First-principles data

CH2 on Al-terminated θ-CuAl2(001) with 4.1 preadsorbed CH3 per nm², 1.46 nm² cell / rev-vdW-DF2 (remark: this method missed its lab check on clean surfaces; the surface itself rearranges) / reaction energy of formation from gaseous CH4 and gaseous H2: 0.16 eV / adsorption energy difference from the bare surface (positive if weaker): -0.09 eV
reaction TaCp(CO)4* → TaCp(CO)3* + CO* on Si-terminated TaSi2(10-12) / harmonic transition-state theory on optB88-vdW//rev-vdW-DF2 (remark: the same calculation in rev-vdW-DF2 missed its lab check on barriers; no saddle, and the path may rise further) / log10 of the reactive uptake coefficient per gas-surface collision at T = 300 °C: -0.4